With DFT (r2SCAN), we obtain for the (-212) surface of Ba8Bi2O11 (space group P-1) (remark: on (−212), next to Ba and O) an energy of H2's fragments side by side in r2SCAN of -0.47 eV.
Calculations on a (114)-oriented ZrGeSi surface (space group I41/amd) with DFT (r2SCAN) yield a work function of 4.1 eV.
Calculations on the S vacancy (V_S) in Sr3Hg12TeS14 (space group C2) with the study of a defect in HSE06 (with r²SCAN+rVV10's lattice and size correction) yield a defect's acceptor level by HSE06, above the valence-band top of 1.93 eV and a distance of the anion vacancy's deepest level from a band edge, by HSE06 of 0.23 eV.
With r²SCAN+rVV10, we obtain for InGa3Se5 (space group I212121) a formation energy of -0.6 eV per atom.
With DFT (r2SCAN), we obtain for Mn6Sn2C3 (space group P42/m) a volume of 13 Å³ per atom.
With hybrid DFT (HSE06), we obtain for LuYCu2O4 (space group R-3m) a calculated least direct gap of 4.06 eV.
With r²SCAN+rVV10, we obtain for AgCdInSe3 (space group Cm) a formation energy of -0.6 eV per atom.
With DFT (r2SCAN), we obtain for La11Cr4ThN20 (space group C2) a shear modulus of 74 GPa and a Young's modulus of 187 GPa.
With a constant relaxation time in r²SCAN with spin-orbit coupling, we obtain for half-Heusler ZrNiSn (space group F-43m) (temperature: 300, doping: 20) a Seebeck coefficient with 10²⁰ electrons per cm³ at 300 K from the bands alone of -178 μV/K and a Seebeck coefficient with 10²⁰ holes per cm³ at 300 K from the bands alone of 237 μV/K.
Calculations on a (001)-oriented Rh2Pt4Si3 surface (space group I4/mmm) with the study of adsorption in HSE06 (starting from r²SCAN's structures) yield an adsorption energy of H by HSE06 of -0.47 eV, an adsorption energy of S by HSE06 of -0.86 eV and an adsorption energy of H less that of S by HSE06 of 0.39 eV.
Calculations on the neutral Ni vacancy (V_Ni) in Ni2Pd5Al8 (space group R-3m) (under nickel-rich conditions) with DFT (r2SCAN) yield a formation energy of 1.8 eV.
With DFT (r2SCAN), we obtain for Sr2NdBiO6 (space group P21/c) a shear modulus of 60 GPa and a Young's modulus of 155 GPa.
Calculations on a (010)-oriented MoP2 surface (space group Cmc21) (slab: large) with DFT (r2SCAN) yield an adsorption energy of H by r2SCAN of -0.12 eV, an adsorption energy of S by r2SCAN of 0.06 eV and an adsorption energy of H less that of S by r2SCAN of -0.19 eV.
Calculations on a (11-22)-oriented YZrRe3Os surface (space group P63mc) with DFT (r2SCAN) yield a surface energy of 2.7 J/m².
With DFT (r2SCAN), we obtain for Ag3NbO4 (space group C2/c) a calculated band gap of 1.3 eV.
With DFT (r2SCAN), we obtain for Sr2Pa2O7 (space group Fd-3m) a volume of 17 Å³ per atom.
With r²SCAN+rVV10, we obtain for Ta9W (space group Cmmm) a density of 16.69 g/cm³, an energy above competing phases of 46 meV/atom, a cohesive energy of 8.33 eV/atom and a states at Fermi level of 0.72 per eV per atom.
With DFT (r2SCAN), we obtain for 6H-BaRuO3 an elongation of the equilibrium shape of 1.27, a flatness of the equilibrium shape of 1, a share of the equilibrium shape on its main form of face of 71 %, a mean surface energy of the equilibrium shape of 1.08 J/m², a formation energy of a 5 nm particle of -1.929 eV per atom and a sphericity of the equilibrium shape of 0.94.
With DFT (r2SCAN), we obtain for the neutral Mo vacancy (V_Mo) in Ti11Mo10Al59 (space group C2/m) a change of the net moment by a vacancy of 0.00 μB.
With r²SCAN+rVV10, we obtain for BiSb (space group R3m) a calculated band gap of 0.0 eV.
With DFT (r2SCAN), we obtain for a (21-30)-oriented Ti6Ru6OsAl surface (space group R-3) a surface energy of 3.0 J/m².
Calculations on Tl4MoO5 (space group I-4) (start: r²SCAN) with G0W0 from r²SCAN yield a least direct gap by G0W0 from r2SCAN of 3.62 eV and an excess of the least direct gap over the band gap by G0W0 from r2SCAN of 0.36 eV.
With the study of doping limits (r²SCAN+rVV10, against HSE06's band edges), we obtain for SbAsTeSe2 (space group P21/c) a p-type doping limit above the valence-band top of -0.03 eV and a n-type doping limit below the conduction-band bottom of 0.20 eV.
With HSE06, as a correction to r²SCAN+rVV10, we obtain for a (100)-oriented Hg2CdSe2S surface (space group Cmc21) an ionisation energy by HSE06 at the most stable face of 5.95 eV and an electron affinity by HSE06 of 5.28 eV.